DFT results

| formula | space group | system | theory | remark | result |
|---|---|---|---|---|---|
| Mg-Cu-Sn compound Mg₃Cu₄Sn | I4/mmm, no. 139 | using the Mg₃Cu₄Al cell parameters | GGA-PBEsol | - | density of states within about 0.2 eV of the Fermi level 0.257 states/eV per atom |
| omega-phase Ti | - | - | HSE | doubtful: the average over energy may be far from the value at the Fermi level itself, and can even change the other way | density of states within about 0.2 eV of the Fermi level 0.469 states/eV per atom |
| MgLa2Zn3 | P4/mmm | - | rev-vdW-DF2 | - | density of states within about 0.2 eV of the Fermi level 0.790 states/eV per atom |
| rutile VO₂ | P4₂/mnm, no. 136 | - | r²SCAN | - | density of states within about 0.2 eV of the Fermi level 0.459 states/eV per atom; spin polarisation near the Fermi level 100 %; largest spin moment on one atom 1.118 μB |